SrCu2Si2 [I4/mmm, #139] (r2SCAN structure) was studied in HSE06 + Boltzmann transport with a constant mean free path (remark: the same calculation in r2SCAN missed its lab check), where its 295 K Hall concentration (unsigned, from the mean Hall coefficient) equals 20.0 ×10²² cm⁻³ and its Hall mobility per nm of mean free path at 295 K equals 0.250 cm² V⁻¹ s⁻¹.

Within r2SCAN + Boltzmann transport with a constant mean free path, LiGe [I4_1/amd, #141] (r2SCAN structure) (remark: this method missed its lab check) is found to have a 295 K Hall concentration (unsigned, from the mean Hall coefficient) of 1.49 ×10²² cm⁻³ and a Hall mobility per nm of mean free path at 295 K of 2.29 cm² V⁻¹ s⁻¹.

Within PBEsol + Boltzmann transport with a constant mean free path, Y2Ni12As7 [P-6, #174] (r2SCAN structure) (remark: the same calculation in r2SCAN missed its lab check; so anisotropic that a polycrystal's value can lie far from the mean) is found to have a 295 K Hall concentration (unsigned, from the mean Hall coefficient) of 0.721 ×10²² cm⁻³ and a Hall mobility per nm of mean free path at 295 K of 3.11 cm² V⁻¹ s⁻¹.

CaPtSn [Pnma, #62] (r2SCAN structure, axes b < a < c) was studied in HSE06 + Boltzmann transport with a constant mean free path (remark: the same calculation in r2SCAN missed its lab check; the mean Hall coefficient's sign depends on the scattering that is assumed), where its 295 K Hall concentration (unsigned, from the mean Hall coefficient) equals 3.10 ×10²² cm⁻³ and its Hall mobility per nm of mean free path at 295 K equals 0.970 cm² V⁻¹ s⁻¹.